Simulation summary

Within DFT-LDA, Mn2CuGe [P4/mmm] is found to have an electronic DOS in a window of about ±0.4 eV centered on the Fermi energy of 0.713 states/eV per atom, a spin polarisation of the electronic states near the Fermi level of -22.88 % and a max. atomic spin moment ms of 2.599 Bohr magnetons.

A (100)-oriented surface of AgLaO [No. 129] (12.0 Å film) was studied in HISS+SOC (remark: doubtful: it includes the strain energy of another functional's geometry), where its specific surface energy equals 0.7 J m-2.

Sn2ZrSe3Te3 [No. 8] was studied in r2SCAN+D3(BJ), where its electronic DOS in a window of about ±0.4 eV centered on the Fermi energy equals 0.189 states/eV per atom.

Within DFT (PBEsol), gold-site cadmium (6-fold site) in In2AuNi2 [No. 156] (1 in 6) is found to have an electronic DOS in a window of about ±0.4 eV centered on the Fermi energy of 0.554 states/eV per atom.

Sc3Te2Se2 [No. 12] was studied in OFR2 (remark: doubtful: it includes the strain energy of another functional's geometry), where its ΔEf equals -1.6 eV/atom.

Iodine-site chlorine in AgRbI2 [No. 119] (1 in 18) was studied in DD-RSH-CAM, where its computed largest spacing between adjacent energy levels near the Fermi level equals 4.505 eV and its computed occupied-unoccupied gap equals 4.505 eV.

Hg4MgSTe4 [No. 44] was studied in DFT (PBEsol), where its wavenumber of the lowest-lying optical phonon at the Brillouin zone centre (negative if imaginary) equals 13.88 cm⁻¹.

Within r2SCAN meta-GGA, neutral antisite tellurium on the palladium sublattice (site 3 of 5) in Pd14CrTe [No. 123] (32-atom cell) is found to have a mean outward relaxation of the nearest neighbours around the defect of 0.021 Å and a maximum change in position of a host atom of 0.041 Å.

The (11-20) surface of Zr2Ni3Sn2 [R3m] (6.5 Å film) was studied in r2SCAN meta-GGA, where its specific surface energy equals 1.7 J m-2.

Within r2SCAN meta-GGA, Pb3GeSi14C2 [No. 6] is found to have a formation energy referenced to the R3m phases of Ge2Si7C and Pb2Si7C of 28.40 meV per atom.

Within r2SCAN meta-GGA, a neutral Y vacancy in YAlSi [P31m] (54-atom cell) is found to have an electronic DOS in a window of about ±0.4 eV centered on the Fermi energy of 0.395 states/eV per atom.

Si substituting for Al (next to 3 P and 1 Sb) in Al5PAsSb3 [R3m] (1 in 20) was studied in r2SCAN+rVV10 (remark: doubtful: the moment doesn't fit the electron count, so bands are partly filled on this k-mesh), where its computed occupied-unoccupied gap equals 0.000 eV.

Na substituting for Ca in CaScSe2 [P4/mmm] (1 in 8) was studied in r2SCAN meta-GGA, where its lattice parameter a equals 4.009 Å, its length of lattice vector c equals 5.667 Å, its average of the 6 shortest interatomic distances from the doping site equals 2.821 Å and its per-atom volume change ΔV/V0 equals -0.388 %.

Within HSE03, a thin film exposing the (11-20) face of ZnHf2N (about 10 Å thick (on the ordered crystal's own axes), with Mn for the outermost Zn) is found to have a max. atomic spin moment ms of 4.210 Bohr magnetons.

Within r2SCAN meta-GGA, chromium-site vanadium (site 1 of 2) in Cr3Se4 [No. 2] (1 in 12) is found to have an electronic DOS in a window of about ±0.4 eV centered on the Fermi energy of 0.264 states/eV per atom, a spin polarisation of the electronic states near the Fermi level of 13.28 %, a total spin magnetic moment of the cell of 0.982 Bohr magnetons and a max. atomic spin moment ms of 3.336 Bohr magnetons.

Ruthenium-site gold in Ga2Ru2La [No. 139] (1 in 10) was studied in HSE06 hybrid DFT, where its electronic DOS in a window of about ±0.4 eV centered on the Fermi energy equals 0.334 states/eV per atom.

Neutral antisite manganese on the strontium sublattice (site 3 of 3) in FeMn2Sr3O9 [No. 156] (45-atom cell, from the pure elements) was studied in HSE06 hybrid DFT (remark: doubtful: it includes the strain energy of another functional's geometry), where its E_f equals 2.8 eV.

Sb substituting for S (site 3 of 3) in HfS3 [P21/m] (1 in 24) was studied in PET-OMat-S+D3(BJ) (machine-learned potential), where its substitution energy equals 3.8 eV.

Ca3PdAl3Ge2 [P-62m] was studied in SG4, where its electronic DOS in a window of about ±0.4 eV centered on the Fermi energy equals 0.396 states/eV per atom.

Within HSE12, the (110) surface of Fr5Br2I3 [C2/m] (10.1 Å film) is found to have a CBM depth below vacuum of 1.5 eV.

Within DFT (PBEsol), neutral antisite magnesium on the calcium sublattice in RhMg2Ca [No. 62] (32-atom cell, from the pure elements) is found to have an E_f of 0.4 eV.

Within TASK, sulfur-site phosphorus (site 5 of 5) in Pb7S5SeTe [No. 44] (20% P) is found to have a computed largest spacing between adjacent energy levels near the Fermi level of 1.061 eV and a computed occupied-unoccupied gap of 0.000 eV.

A neutral vacant nickel site in Al5NiMo2 [No. 123] (32-atom cell) was studied in HSE06 hybrid DFT, where its electronic DOS in a window of about ±0.4 eV centered on the Fermi energy equals 0.151 states/eV per atom, its spin polarisation of the electronic states near the Fermi level equals -10.82 %, its total spin magnetic moment of the cell equals 2.064 Bohr magnetons and its max. atomic spin moment ms equals 0.899 Bohr magnetons.

InFe2Hf3 [No. 123] was studied in r2SCAN+rVV10, where its ΔEf equals -0.1 eV/atom.

Within PET-OMat-S (machine-learned potential), a neutral interstitial nitrogen atom in Al3PtRu2 [No. 65] (24-atom cell, from the pure elements) is found to have an E_f of 1.7 eV.

A (0001)-oriented surface of Ag7Pd2 [No. 162] (20.8 Å film) was studied in MS1, where its E_vac − EF equals 4.4 eV.

Within r2SCAN+D3(BJ)-ATM, a (100)-oriented surface of Ba4SbTe2Cl [No. 139] (10.3 Å film) is found to have an ionisation energy of 3.2 eV.

Within HSE06 hybrid DFT, GaCu2BaS4 [No. 121] is found to have an electronic DOS in a window of about ±0.4 eV centered on the Fermi energy of 0.333 states/eV per atom.

Selenium-site phosphorus (site 5 of 8) in Sn4ZrS2Se8 [No. 156] (1 in 24) was studied in HSE06+D3(BJ) (remark: doubtful: it includes the strain energy of another functional's geometry), where its substitution energy equals 2.2 eV.

Within SevenNet-l3i5 (machine-learned potential), nickel-site germanium in δ-Ni2Al3 [No. 164] (1 in 12) is found to have a substitution energy of 2.1 eV.

In substituting for Ga (site 2 of 3) in Ca2Zn3Ga4Si [C222] (1 in 12) was studied in HSE06 hybrid DFT, where its electronic DOS in a window of about ±0.4 eV centered on the Fermi energy equals 0.204 states/eV per atom.

Iridium-site silver in Al3IrMg2 [No. 166] (1 in 8) was studied in HSE06 hybrid DFT, where its electronic DOS in a window of about ±0.4 eV centered on the Fermi energy equals 0.300 states/eV per atom.